First-principles data

Ni₂₅Si₉ (101̄1) surface (P3̄), no spin
functional: r2SCAN meta-GGA
surface energy σ: 2.3 J/m²

C40 chromium disilicide (0001) surface, no spin
functional: r2SCAN meta-GGA
surface energy σ: 2.0 J/m²

CsCdZn₃Ga₃Al₂Te₃Se₉ (101̄) surface (P1)
functional: r2SCAN+rVV10
surface energy σ: 0.6 J/m²

WAlSi (011) surface (Fdd2)
functional: r2SCAN meta-GGA
surface energy σ: 2.3 J/m²

YZrRe₃Os (213̄1) surface (R3m)
functional: r2SCAN meta-GGA
surface energy σ: 2.6 J/m²

Ta15C13 (Immm), (001) surface
functional: GGA-PBEsol
surface energy σ: 1.7 J/m²

NiPd₃Si₄ (011) surface (P2₁/m), no spin
functional: r2SCAN meta-GGA
surface energy σ: 1.4 J/m²

MoIrPt₇ (001) surface (Fmm2)
functional: DFT-LDA
surface energy σ: 2.3 J/m²

LaYO₃ (lanthanum yttrium oxide) (R3̄), (0001) face
functional: r2SCAN meta-GGA
surface energy σ: 0.8 J/m²

LuScN₂ (101̄4) surface (R3̄m)
functional: r2SCAN meta-GGA
surface energy σ: 1.3 J/m²

Y₂ThSiON₄ (113) surface (Fmm2)
functional: r2SCAN meta-GGA
remark: may be polar
surface energy σ: 1.7 J/m²

LaNi₄Ru (201) surface (Cmmm)
functional: r2SCAN meta-GGA
surface energy σ: 1.8 J/m²

BaCuInS3 (Cm), (10-1) surface
functional: r2SCAN+rVV10
remark: may be polar
surface energy σ: 0.5 J/m²

PbLa2Se4 (I-42d), (100) surface, another cut
functional: r2SCAN+rVV10
remark: may be polar
surface energy σ: 0.8 J/m²

NbNi8 (I4/mmm), (411) surface
functional: r2SCAN meta-GGA
surface energy σ: 2.5 J/m²

Lu2MgO4 (Fd-3m), (311) surface
functional: r2SCAN meta-GGA
surface energy σ: 1.4 J/m²